At the r²SCAN level, Al2 Ca1 Mg2 N4 (Cm, no. 8) (remark: signs depend on the cell's orientation) shows a piezoelectric strain coefficient d<sub>31</sub> of 5.4 pC/N, a piezoelectric strain coefficient d<sub>32</sub> of -2.2 pC/N, a piezoelectric strain coefficient d<sub>33</sub> of -5.1 pC/N and a piezoelectric strain coefficient d<sub>35</sub> of -8.5 pC/N.
At the r²SCAN level, Ca2 Ga1 S5 Sc1 (Cmc2<sub>1</sub>, no. 36) (remark: signs depend on the cell's orientation) shows a piezoelectric strain coefficient d<sub>15</sub> of 8.0 pC/N, a piezoelectric strain coefficient d<sub>24</sub> of 1.8 pC/N, a piezoelectric strain coefficient d<sub>31</sub> of 1.5 pC/N, a piezoelectric strain coefficient d<sub>32</sub> of -2.1 pC/N and a piezoelectric strain coefficient d<sub>33</sub> of 7.9 pC/N.
According to r²SCAN, As1 O8 V1 Y2 (I-4m2, no. 119) (remark: signs depend on the cell's orientation) has a piezoelectric strain coefficient d<sub>15</sub> of -2.6 pC/N and a piezoelectric strain coefficient d<sub>31</sub> of 0.5 pC/N.
According to r2SCAN and HSE06, MnAl2SeS3 (P1) (remark: signs depend on the cell's orientation) has a piezoelectric strain coefficient d<sub>11</sub> of -0.2 pC/N, a piezoelectric strain coefficient d<sub>12</sub> of 0.4 pC/N, a piezoelectric strain coefficient d<sub>13</sub> of -0.3 pC/N, a piezoelectric strain coefficient d<sub>14</sub> of 3.7 pC/N, a piezoelectric strain coefficient d<sub>15</sub> of -0.6 pC/N and a piezoelectric strain coefficient d<sub>16</sub> of 0.2 pC/N.
According to r²SCAN, Ca2 O6 Sb1 Y1 (Pc, no. 7) (remark: signs depend on the cell's orientation) has a piezoelectric strain coefficient d<sub>11</sub> of 0.3 pC/N, a piezoelectric strain coefficient d<sub>12</sub> of 1.7 pC/N, a piezoelectric strain coefficient d<sub>13</sub> of -0.9 pC/N, a piezoelectric strain coefficient d<sub>15</sub> of 7.5 pC/N, a piezoelectric strain coefficient d<sub>24</sub> of -3.2 pC/N and a piezoelectric strain coefficient d<sub>26</sub> of 0.6 pC/N.
At the r²SCAN level, calcium zinc oxysulfide (CaZnOS) (P6<sub>3</sub>mc, no. 186) (remark: signs depend on the cell's orientation) shows a piezoelectric strain coefficient d<sub>15</sub> of 14.9 pC/N, a piezoelectric strain coefficient d<sub>31</sub> of 5.8 pC/N and a piezoelectric strain coefficient d<sub>33</sub> of -9.0 pC/N.
At the PBEsol+U level, Li2EuSiO4 (P3121) (remark: signs depend on the cell's orientation) shows a piezoelectric strain coefficient d<sub>11</sub> of 1.6 pC/N and a piezoelectric strain coefficient d<sub>14</sub> of -1.0 pC/N.
At the r2SCAN and PBEsol+U level, Cu4 Fe1 Ge2 S7 (C2, no. 5) (remark: signs depend on the cell's orientation) shows a piezoelectric strain coefficient d<sub>34</sub> of 0.7 pC/N and a piezoelectric strain coefficient d<sub>36</sub> of 0.6 pC/N.
According to r²SCAN, Cd1 S4 Zn3 (P-43m, no. 215) (remark: signs depend on the cell's orientation) has a piezoelectric strain coefficient d<sub>14</sub> of 4.6 pC/N.
At the r²SCAN level, AgZnGaS3 (Cm) (remark: signs depend on the cell's orientation) shows a piezoelectric strain coefficient d<sub>11</sub> of -3.1 pC/N, a piezoelectric strain coefficient d<sub>12</sub> of 0.1 pC/N, a piezoelectric strain coefficient d<sub>13</sub> of 2.9 pC/N, a piezoelectric strain coefficient d<sub>15</sub> of 2.5 pC/N, a piezoelectric strain coefficient d<sub>24</sub> of -2.7 pC/N and a piezoelectric strain coefficient d<sub>26</sub> of -0.7 pC/N.
At the r²SCAN level, Cu1 P1 Pt1 S2 (Cmc2<sub>1</sub>, no. 36) (remark: signs depend on the cell's orientation) shows a piezoelectric strain coefficient d<sub>15</sub> of 0.8 pC/N, a piezoelectric strain coefficient d<sub>24</sub> of -1.9 pC/N, a piezoelectric strain coefficient d<sub>31</sub> of 3.4 pC/N, a piezoelectric strain coefficient d<sub>32</sub> of -1.8 pC/N and a piezoelectric strain coefficient d<sub>33</sub> of -1.3 pC/N.
At the r²SCAN level, Cu6 S8 W1 Zr1 (F-43m, no. 216) (remark: signs depend on the cell's orientation) shows a piezoelectric strain coefficient d<sub>14</sub> of 6.3 pC/N.
According to r²SCAN, Al1 In1 P2 (I-42d, no. 122) (remark: signs depend on the cell's orientation) has a piezoelectric strain coefficient d<sub>14</sub> of 0.7 pC/N and a piezoelectric strain coefficient d<sub>36</sub> of 0.2 pC/N.
At the r2SCAN+rVV10 and r2SCAN level, BaGa2Se4 (I422) (remark: signs depend on the cell's orientation) shows a piezoelectric strain coefficient d<sub>14</sub> of -6.5 pC/N.
At the r2SCAN+rVV10 and r2SCAN level, chalcopyrite lithium aluminum telluride (remark: signs depend on the cell's orientation) shows a piezoelectric strain coefficient d<sub>14</sub> of 2.4 pC/N and a piezoelectric strain coefficient d<sub>36</sub> of 5.8 pC/N.
According to r²SCAN, Cd1 Ga1 P1 S1 (R3m, no. 160) (remark: signs depend on the cell's orientation) has a piezoelectric strain coefficient d<sub>15</sub> of -2.1 pC/N, a piezoelectric strain coefficient d<sub>22</sub> of -0.3 pC/N, a piezoelectric strain coefficient d<sub>31</sub> of -0.9 pC/N and a piezoelectric strain coefficient d<sub>33</sub> of 1.6 pC/N.
At the r²SCAN level, 6H-zinc sulfide (remark: signs depend on the cell's orientation) shows a piezoelectric strain coefficient d<sub>15</sub> of -2.8 pC/N, a piezoelectric strain coefficient d<sub>31</sub> of -0.9 pC/N and a piezoelectric strain coefficient d<sub>33</sub> of 1.6 pC/N.
At the r2SCAN+U and HSE06 level, MgFe(SeO4)2 (I-4m2) (remark: signs depend on the cell's orientation) shows a piezoelectric strain coefficient d<sub>15</sub> of -8.5 pC/N and a piezoelectric strain coefficient d<sub>31</sub> of -0.7 pC/N.
At the r2SCAN+rVV10 and r2SCAN level, Ge1 P1 Sb1 (Pm, no. 6) (remark: signs depend on the cell's orientation) shows a piezoelectric strain coefficient d<sub>31</sub> of -0.9 pC/N, a piezoelectric strain coefficient d<sub>32</sub> of -2.6 pC/N, a piezoelectric strain coefficient d<sub>33</sub> of 10.6 pC/N and a piezoelectric strain coefficient d<sub>35</sub> of -2.6 pC/N.
At the r²SCAN level, PZT 20/80 (Pb<sub>5</sub>ZrTi<sub>4</sub>O<sub>15</sub>) (Cmm2, no. 35) (remark: signs depend on the cell's orientation) shows a piezoelectric strain coefficient d<sub>15</sub> of 75.7 pC/N, a piezoelectric strain coefficient d<sub>24</sub> of 72.3 pC/N, a piezoelectric strain coefficient d<sub>31</sub> of -18.7 pC/N, a piezoelectric strain coefficient d<sub>32</sub> of -18.5 pC/N and a piezoelectric strain coefficient d<sub>33</sub> of 100 pC/N.
According to r²SCAN, BiZn2SbO6 (R3) (remark: signs depend on the cell's orientation) has a piezoelectric strain coefficient d<sub>11</sub> of 1.4 pC/N, a piezoelectric strain coefficient d<sub>14</sub> of 1.6 pC/N, a piezoelectric strain coefficient d<sub>15</sub> of -10.8 pC/N, a piezoelectric strain coefficient d<sub>22</sub> of -0.6 pC/N, a piezoelectric strain coefficient d<sub>31</sub> of 3.7 pC/N and a piezoelectric strain coefficient d<sub>33</sub> of -26.2 pC/N.
At the r2SCAN+rVV10 and HSE06 level, Nb1 P2 S6 (P1, no. 1) (remark: signs depend on the cell's orientation) shows a piezoelectric strain coefficient d<sub>21</sub> of -0.7 pC/N, a piezoelectric strain coefficient d<sub>22</sub> of 1.5 pC/N, a piezoelectric strain coefficient d<sub>23</sub> of 1.3 pC/N, a piezoelectric strain coefficient d<sub>24</sub> of 4.3 pC/N, a piezoelectric strain coefficient d<sub>25</sub> of -5.8 pC/N and a piezoelectric strain coefficient d<sub>26</sub> of 1.5 pC/N.
According to r2SCAN+rVV10 and r2SCAN, Ba5OS4 (I4) (remark: signs depend on the cell's orientation) has a piezoelectric strain coefficient d<sub>14</sub> of -1.2 pC/N, a piezoelectric strain coefficient d<sub>15</sub> of 0.9 pC/N, a piezoelectric strain coefficient d<sub>31</sub> of -1.3 pC/N and a piezoelectric strain coefficient d<sub>33</sub> of 6.0 pC/N.
At the r2SCAN+rVV10 and r2SCAN level, Ag1 Ge1 In1 Se4 (I-4, no. 82) (remark: signs depend on the cell's orientation) shows a piezoelectric strain coefficient d<sub>14</sub> of -8.2 pC/N, a piezoelectric strain coefficient d<sub>15</sub> of -1.3 pC/N, a piezoelectric strain coefficient d<sub>31</sub> of 4.0 pC/N and a piezoelectric strain coefficient d<sub>36</sub> of -18.1 pC/N.